According to r²SCAN, HfMn3P2 (I4mm) (remark: without LO-TO splitting) has a highest zone-center phonon frequency of 385 cm⁻¹.
According to PBEsol+SOC, HfZrMn4 (F-43m) (+1% uniaxial strain along [110]) has a net magnetic moment of 0.46 μB per atom.
According to HSE, CuNiAl (Imma) (remark: doubtful: it includes the strain energy of another functional's geometry) has a formation energy of -0.16 eV per atom.
At the PET-MAD-S 1.6 (machine-learned potential) level, CsBr2 (C2/m) (on the lattice of FrBr2) (remark: without LO-TO splitting) shows a highest zone-center phonon frequency of 227 cm⁻¹.
At the r²SCAN level, ordered In0.5Al0.5Ge (P4/mmm) (on the lattice of InAlSn2) shows a mean distance to the nearest neighbour of 2.952 Å and a mean distance from the Ge site to its 13 nearest neighbours of 3.273 Å.
According to BEEF-vdW, Ru5Ti (Cmmm) has a volume of 14.3 Å³ per atom.
According to r²SCAN, GaTi3N2 (P6_3/mmc) has a density of states within about 0.4 eV of the Fermi level of 0.470 states/eV per atom.
At the PET-OMAD-S+D3(BJ) (machine-learned potential) level, TeSe2 (R-3m) (remark: doubtful: it relaxed to a cell whose proportions differ from the given one's by over 8%) shows a volume of 24.7 Å³ per atom.